We ran DFT-PBEsol on Sb (Pm-3m) and found that its C44 is 9.07 GPa.
We ran DFT-PBE on MoReS4 (P-6m2) and found that its density of states within about 0.2 eV of the Fermi energy is 0.580 states/eV per atom.
When Ge2Si (I-4m2) (+1% (110) biaxial strain) is calculated with DFT-PBEsol, the min. optical phonon freq. at Γ (imag. as negative) is 79.06 cm⁻¹.
We ran PET-OMAD-S (machine-learned potential) on AlB3N4 (Imm2) (remark: doubtful: it includes the strain energy of another functional's geometry) and found that its ΔEf is -0.9 eV/atom.
We ran HSE06@PBE on Hf2GeO6 (P-3m1) and found that its calculated lowest direct band-gap energy E_dir is 3.839 eV.
When anatase TiO2 (I41/amd) (sheared by +3% between the [100] and [001] axes) is calculated with DFT-PBEsol, the calculated lowest direct band-gap energy E_dir is 2.418 eV. In experiments on unstrained TiO2 (anatase, I41/amd), the smallest direct gap is 3.5 eV.
We ran DFT-r2SCAN on YLuO3 (R-3c) and found that its effective mass of electrons is 0.49 m_e.
When HfPtS4 (P2/m) (+1.5% biaxial strain in the (100) plane) is calculated with MS2, the calculated band gap is 1.0 eV.